First-principles data

crystal	symmetry	functional	remark	formation energy [eV/atom]
In2PbBr2I2	C2/m	DFT-LDA	doubtful: it includes the strain energy of another functional's geometry	-0.80
Ag2HgSnS4	I-42m	PET-OMAD-S+D3(BJ) (machine-learned potential)	-	-0.28
Ag4RhNi	I422	HSE06 hybrid DFT	-	0.22
LaRhGa3	I4mm	r²SCAN+rVV10+SOC	-	-0.77